First-principles data

CoNi3O4 in Cmmm, orthorhombic, Fe substituting for Co (Fe_{Co}), substituted fraction x = 1/4 by PBE → substitutional energy -0.8 eV
Al2Se2ClBr in Pmm2, orthorhombic, S substituting for Br (S_{Br}), 1 in every 4, with -1.2% equibiaxial strain parallel to (001) in the ordered crystal's frame by PBE+D3 → substitutional energy 1.2 eV
Fe7Ru in P-6m2, hexagonal, Mo substituting for Fe (Mo_{Fe}) (site 3 of 3), substituted fraction x = 1/21 by MACE-MPA-0 (machine-learned potential) → substitutional energy -0.2 eV
Cu2HgBr4 in I-42m, tetragonal, Bi substituting for Hg (Bi_{Hg}), substituted fraction x = 1/5 by MACE-MPA-0 (machine-learned potential) → substitutional energy 0.2 eV
Ta3Nb2VC3 in P3m1, Ti substituting for Nb (site 1 of 2), 1 in 8 by r²SCAN → substitutional energy -0.3 eV
Cs2Na2TeS in P4mm, tetragonal, Sb substituting for S (Sb_{S}), substituted fraction x = 1/4 by PET-OMat-S (machine-learned potential) → substitutional energy 2.4 eV
GaAlAsSb in Pmm2, orthorhombic, Sn substituting for Ga (Sn_{Ga}), substituted fraction x = 1/8 by PBEsol → substitutional energy 0.8 eV
Y2TaNbO8 in C2, Br substituting for O (site 1 of 4), 1 in 16 by SevenNet-0 (machine-learned potential) → substitutional energy 4.7 eV
SnSi2Ge3 in P3m1, trigonal, S substituting for Ge (S_{Ge}) (next to 1 Ge and 3 Sn), substituted fraction x = 1/12 by PET-MAD-S 1.6 (machine-learned potential) → substitutional energy 0.4 eV
CdI2-type PtSe2, Cl substituting for Se (Cl_{Se}), substituted fraction x = 1/18 by r²SCAN+rVV10 (remark: doubtful: it includes the strain energy of another functional's geometry) → substitutional energy 0.3 eV
Cd3Zn3S4Se2 in P3m1, As substituting for S (site 1 of 4), 1 in 12 by r²SCAN (remark: doubtful: it includes the strain energy of another functional's geometry) → substitutional energy 2.6 eV
orthorhombic La2Ti2O7 in Cmc2_1, orthorhombic, Nb substituting for Ti (Nb_{Ti}) (site 2 of 2), substituted fraction x = 1/8 by r²SCAN → substitutional energy 1.9 eV
ordered AlSe0.5S0.5 in R3m, rhombohedral, Br substituting for S (Br_{S}) (site 1 of 2), substituted fraction x = 1/8 by MACE-MPA-0+D3(BJ) (machine-learned potential) → substitutional energy 0.5 eV
CoIr2Si6 in P-3m1, trigonal, Ga substituting for Si (Ga_{Si}) (next to 4 Ir and 6 Si), substituted fraction x = 1/24 by MACE-MPA-0 (machine-learned potential) → substitutional energy 0.0 eV
SrZrPd4Ga4 in Cmm2, Pt substituting for Pd (site 2 of 3), 1 in 12 by PBE → substitutional energy -0.4 eV
ordered AlP0.5As0.5 in Cm, monoclinic, Ge substituting for As (Ge_{As}) (site 2 of 2), substituted fraction x = 1/12 by PET-MAD-S 1.6 (machine-learned potential) → substitutional energy 2.1 eV
TaNbCN in R3m, rhombohedral, Zr substituting for Nb (Zr_{Nb}), substituted fraction x = 1/7 by PET-OMat-S (machine-learned potential) → substitutional energy -1.4 eV
CsCl-type MnZn, Cu substituting for Zn (Cu_{Zn}), substituted fraction x = 1/16 by PET-OMat-S (machine-learned potential) → substitutional energy 0.3 eV
In3GaSe3S in P3m1, trigonal, P substituting for S (P_{S}), substituted fraction x = 1/4 by PBE+D3(BJ) → substitutional energy 1.8 eV
Cu2ZnHfS4 in I-4, tetragonal, Ag substituting for Cu (Ag_{Cu}) (site 1 of 2), substituted fraction x = 1/8 by PET-OMat-S (machine-learned potential) → substitutional energy 0.3 eV
RuGe in Pm-3m, cubic, Pd substituting for Ru (Pd_{Ru}), substituted fraction x = 1/16 by PET-OMat-S (machine-learned potential) → substitutional energy 0.4 eV
ordered HgSe0.5Te0.5 in R3m, rhombohedral, Ga substituting for Hg (Ga_{Hg}) (next to 3 Se and 1 Te), substituted fraction x = 1/14 by PET-OMAD-S+D3(BJ) (machine-learned potential) → substitutional energy -0.6 eV
Ge3N4 in I-43d, C substituting for N, 1 in 16 by PBEsol → substitutional energy 2.5 eV
MoN in P63/mmc, Nb substituting for Mo (site 2 of 2), 1 in 16 by SevenNet-0 (machine-learned potential) → substitutional energy -0.9 eV